Computed values

Crystal & Symmetry & Case & Method & Remark & Result \\
\hline
(01-11) EuGe2-type strontium digermanide surface & - & - & BEEF-vdW, on RPBE's structures & - & O adsorption energy (BEEF-vdW) -1.21 eV; adsorption energy ΔE_ads of OOH calculated with the BEEF-vdW functional 2.02 eV; ΔΔE_ads(O − OOH) from DFT with BEEF-vdW -3.23 eV \\
(001) SnIrSe surface & Pbca, No. 61 & against: InP & r2SCAN+rVV10 & about 0.6 eV less on a face of like energy & ionization potential (semilocal DFT) 5.39 eV; depth of the conduction band minimum below the vacuum level in semilocal DFT 4.54 eV \\